Simulation summary

Compound; Case; Functional; Remark; Result
amorphous InGaZnO4 with 6.9×10¹⁴ OH/cm²; reaction O-H* + Ti(NMe2)4 → O-Ti(NMe2)3* + HNMe2 (first ligand exchange), lateral cell area of 1.16 nm²; HSE06-D3(BJ)//r²SCAN+rVV10; "not checked against measurements; one patch of a glass that a learned potential made; other bonds change too"; "E(separated products) − E(separated reactants) -2.23 eV; reaction energy from separated reactants to adsorbed products, before desorption -2.68 eV; desorption energy of the gaseous product 0.45 eV"
amorphous SiO2 structure of typical density obtained via bond-switching moves; reaction Si-O + H2O → Si-OH + H-O of one molecule with one Si-O bond, pre-reaction complex at a representative 1.6 Å Si–O bond, attacked Si coordinated by 4 O, leaving O by 2 Si at 156° to that bond; r²SCAN+rVV10; the glass is a bond-switching model; "attacked-Si Bader charge 3.27 e; net Bader charge on the departing O -1.63 e; QTAIM charge of the molecule's O atom -1.27 e; atoms-in-molecules (AIM) net charge of the transferred hydrogen 0.63 e"